When InGe2NbO8 (I-4m2) is calculated with r2SCAN meta-GGA (remark: doubtful), the hole effective mass mh* harmonically averaged over directions is 2.832 m0.
When ordered ZnSnAs0.5Sb1.5 (C2) is calculated with HISS, the hole effective mass mh* harmonically averaged over directions is 0.098 m0.
When YInO2S (P4mm) is calculated with vdW-DF3-opt2 (remark: doubtful), the hole effective mass mh* harmonically averaged over directions is 0.671 m0.
We ran TASK on BaMg3Te4 (P4/mmm) and found that its hole effective mass mh* harmonically averaged over directions is 0.418 m0.
We ran r2SCAN meta-GGA on Sr2ScTaO6 (P4/mmm) (remark: doubtful) and found that its hole effective mass mh* harmonically averaged over directions is 0.786 m0.
When TiZr3S5Se3 (P3m1) is calculated with r2SCAN+rVV10 (remark: doubtful: the gap is so narrow that the bands may be inverted), the hole effective mass mh* harmonically averaged over directions is 0.267 m0.
When K2LiAs (R3m) is calculated with r2SCAN meta-GGA (remark: doubtful: two programs disagree under PBEsol), the hole effective mass mh* harmonically averaged over directions is 0.497 m0.
When MgSnF6 (Fm-3m) is calculated with r2SCAN meta-GGA (remark: doubtful), the hole effective mass mh* harmonically averaged over directions is 2.801 m0.
We ran r2SCAN meta-GGA on LaGe2NbO8 (I-4m2) (remark: doubtful) and found that its hole effective mass mh* harmonically averaged over directions is 0.859 m0.
When CsCaBN2 (I-4m2) is calculated with DFT (PBEsol), the hole effective mass mh* harmonically averaged over directions is 1.452 m0.
We ran DFT (PBEsol) on ScZn3InO6 (R3m) and found that its hole effective mass mh* harmonically averaged over directions is 1.415 m0, its isotropic shear modulus μ (Hill approximation) is 49.06 GPa, its E_Hill is 132.7 GPa, its C11 is 233.1 GPa and its C12 is 144.4 GPa.
When LiNbIrTl (F-43m) is calculated with r2SCAN meta-GGA, the hole effective mass mh* harmonically averaged over directions is 0.288 m0.
We ran DFT (PBEsol) on Rb2KNaPt2C4 (Cm) (remark: doubtful) and found that its hole effective mass mh* harmonically averaged over directions is 0.478 m0.
We ran r2SCAN meta-GGA on FrCs3I4 (Cmmm) (remark: doubtful) and found that its hole effective mass mh* harmonically averaged over directions is 1.333 m0.
When LaAlTa2O8 (P2/m) is calculated with DFT (PBEsol), the hole effective mass mh* harmonically averaged over directions is 2.293 m0, the isotropic shear modulus μ (Hill approximation) is 71.47 GPa, the E_Hill is 189.1 GPa, the isotropic Poisson ratio (VRH) is 0.323 and the polycrystalline longitudinal sound velocity is 6.069 km/s.
When Tl2LiYI6 (Fm-3m) is calculated with DFT (PBEsol) (remark: doubtful), the hole effective mass mh* harmonically averaged over directions is 0.878 m0.
We ran r2SCAN meta-GGA on Cs3AgBr4 (Pm-3m) (remark: doubtful) and found that its hole effective mass mh* harmonically averaged over directions is 1.476 m0.
When ordered Na0.5K0.5In0.5Ga0.5F3 (F-43m) is calculated with r2SCAN meta-GGA (remark: doubtful: two programs disagree under PBEsol), the hole effective mass mh* harmonically averaged over directions is 1.463 m0.
When LuInTa2O8 (Cm) is calculated with DFT-LDA, the hole effective mass mh* harmonically averaged over directions is 4.286 m0.
When Sr3VAsO8 (R3m) is calculated with DFT (PBEsol) (remark: doubtful), the hole effective mass mh* harmonically averaged over directions is 2.179 m0.
We ran r2SCAN meta-GGA on ordered Cs0.5K0.5MgSb0.5As0.5 (Imm2) and found that its hole effective mass mh* harmonically averaged over directions is 0.592 m0, its maximum zone-centre phonon frequency ω_max of the modelled cell is 298.4 cm-1 and its enthalpy of mixing ΔH_mix from the P4mm end members CsKMg2Sb2 and CsKMg2As2 is 9.356 meV per atom.
We ran rMS-RPBEl on ordered Cd2Sn0.5Si0.5O4 (F-43m) (remark: doubtful) and found that its hole effective mass mh* harmonically averaged over directions is 1.396 m0.
When ordered KI1.5Cl0.5 (P-1) is calculated with r2SCAN meta-GGA (remark: doubtful), the hole effective mass mh* harmonically averaged over directions is 1.173 m0.
When Cu3Al3SiSe8 (P-4) is calculated with r2SCAN meta-GGA, the hole effective mass mh* harmonically averaged over directions is 0.666 m0.